DFT results

[HSE] an O vacancy near the interface of orthorhombic HfO2(100) on amorphous Al2O3, 5.8 Å into the orthorhombic HfO2 from interface 2, at a site bonded to 3 Hf (remark: one site in one model; a metastable level; this method missed its lab check): E(-1/-2) − E_V, with E_V of amorphous Al2O3 = 4.78 eV, (-1/-2) charge transition level below the CBM of amorphous Al2O3 = 0.65 eV
[HISS] extra O atom at an interstitial site near the amorphous Al2O3/amorphous SiO2 interface, d = 5.6 Å into a-SiO2 (interface 1), coordination 1 O + 1 Si for charge +1 and 2 Si for charge -2 (remark: one site in one model; a metastable level in HSE06; not converged with the cell's size; the same calculation in HSE06 missed its lab check): E(0/-1) − E_V, with E_V of amorphous Al2O3 = 4.38 eV, E(-1/-2) − E_V, with E_V of amorphous Al2O3 = 3.71 eV